Calculated properties

tetragonal NaAgCdGeSe4 [I-4, no. 82] (+1% uniaxial strain along [100], other dimensions held) was studied in DD-RSH-CAM, where its calculated bandgap energy equals 2.3 eV.
cubic ZrPtNi4 [F-43m, no. 216] was studied in HSE06 hybrid DFT, where its density of states N(E) averaged over approximately EF ± 0.2 eV equals 0.573 states/eV per atom, its Voigt–Reuss–Hill shear modulus equals 97.25 GPa, its polycrystalline Young's modulus (Hill) equals 253.6 GPa, its elastic stiffness constant C11 equals 341.1 GPa, its elastic stiffness constant C12 equals 153.0 GPa and its elastic stiffness constant C44 equals 99.45 GPa.
tetragonal CdZn5Te6 [P-4m2, no. 115] was studied in GW (G0W0@PBEsol), where its calculated lowest direct bandgap equals 1.915 eV.
InAl7N5As3 [Pm] was studied in MACE-MPA-0 (machine-learned potential), where its aggregate shear-wave velocity VS equals 3.184 km s⁻¹ and its ΘD (elastic) equals 429.7 K.
Within HSE06 hybrid DFT, triclinic CaMg2Al2Se6 [P1, no. 1] (remark: doubtful: the cell and its end members may not have kept one structure) is found to have an excess enthalpy over a mechanical mixture of R3 Mg3Al2Se6 and R3 Ca3Al2Se6 of 14.89 meV atom⁻¹.
Within GGA-PBEsol, orthorhombic Cd2Gd2NiPtGe4 [C222, no. 21] is found to have a mean Ni–neighbor distance (4 nearest neighbors) of 2.485 angstrom.
Within MS-B86bl, tetragonal RbScO2 [P4/nmm, no. 129] (at 3 GPa) is found to have an enthalpy with the P63/mmc phase taken as zero of 41.63 meV atom⁻¹.
Within r2SCAN meta-GGA, cubic Ta3Rh [Pm-3n, no. 223] is found to have a crystallographic density Dx of 15.76 g/cc, a mean nearest-neighbour (NN) spacing of 2.648 angstrom, an a-axis lattice constant of 5.144 angstrom and a Ta-site bond length averaged over the 14 nearest neighbours of 2.989 angstrom.
Within rVV10, trigonal TaMoSe2Te2 [P3m1, no. 156] (-1.6% biaxial strain in the (0001) plane) is found to have a calculated bandgap energy of 0.0 eV.
Within r2SCAN meta-GGA, orthorhombic CdZn4Se4Te [Imm2, no. 44] is found to have an a-axis lattice constant of 4.117 angstrom, a lattice parameter b of 4.137 angstrom, a cell length c of 29.33 angstrom, a crystallographic density Dx of 5.435 g/cc and a mean nearest-neighbour (NN) spacing of 2.503 angstrom.
scheelite-type BaWO4 [I4_1/a, no. 88] was studied in GW (G0W0@HSE06), where its calculated bandgap energy equals 7.5 eV.
β-cristobalite-type GeO2 [I-42d, no. 122] (-1.2% uniaxial strain along [001]) was studied in HSE06 hybrid DFT, where its calculated lowest direct bandgap equals 6.050 eV, its E(ε) − E(0) equals 0.339 meV atom⁻¹ and its σ (uniaxial, tension positive) equals -0.417 GPa. Experimentally, unstrained GeO2 (rutile, P42/mnm) has a band gap of 4.68 eV.